Simulation summary

formula; symmetry; method; result
Al2Ga2P3As; Fmm2; HISS; highest phonon frequency at q = 0 for the cell used in the calculation 450.7 cm⁻¹
Cd2ZnSeS2; Cmc21, #36; HISS; highest phonon frequency at q = 0 for the cell used in the calculation 313.2 cm⁻¹
ordered Ga2Se2.5S0.5; Cm, #8; HSE06+D3(BJ); "highest phonon frequency at q = 0 for the cell used in the calculation 366.2 cm⁻¹; energy of mixing ΔE_mix (reference states: Ga2S3 and Ga2Se3, both in space group Cmc21) 6.433 meV per atom"
Mg3STe2; Imm2; HSE; highest phonon frequency at q = 0 for the cell used in the calculation 325.0 cm⁻¹